DFT results

| crystal | case | theory | remark | result |
|---|---|---|---|---|
| Fd-3m C(100) on Ibam Ba2ZnSb2(010) | - | r2SCAN+rVV10 with HSE06 band edges | - | valence offset (film less substrate) -1.06 eV; conduction offset (film less substrate) 3.63 eV |
| Pt(111) deposited on Y2SiO5(001) | - | r2SCAN+rVV10 | this method failed a lab check: a work of adhesion's change between two substrates | work of separation 1.13 J/m²; work of adhesion (at most twice the metal's surface energy) 1.13 J/m²; contact angle 118 degrees |
| Ba–CdS(000-1) interface | - | r2SCAN meta-GGA | - | interface energy -4.83 J/m² |
| junction between Ga0.875In0.125N and Ga0.75In0.25N, strained to In0.3125Al0.6875N (0001) | - | HSE06 + SOC | - | electron barrier from the first layer into the second -0.273 eV; calculated first layer's gap 2.667 eV; calculated second layer's gap 2.285 eV |
| Tl–AlP(110) interface | - | r2SCAN meta-GGA | - | interface energy 1.01 J/m² |
| YSn3–AlGaN2(000-1) interface | - | r2SCAN with HSE06 band edges | this method failed its lab check | electron barrier 1.69 eV; hole barrier 2.50 eV |
| magnesium substituted for gallium or indium at the interface between In0.5Ga0.5As and the InP(001) substrate | 1.43×10¹⁴ per cm² | HSE06 hybrid DFT | - | energy relative to the main interface site (in place of In, in the interior of InP) 0.14 eV; energy relative to the main interface site (in place of In, in the first atomic layer of InP) 0.00 eV; energy relative to the main interface site (in place of Ga, in the second atomic layer of In0.5Ga0.5As) 0.01 eV; energy relative to the main interface site (in place of Ga, in the interior of In0.5Ga0.5As) -0.07 eV |
| tetragonal HfSiO4(101)/orthorhombic CaBr2(010) | - | r2SCAN+rVV10 with HSE06 band edges | - | valence offset (film less substrate) -0.98 eV; conduction offset (film less substrate) 0.43 eV |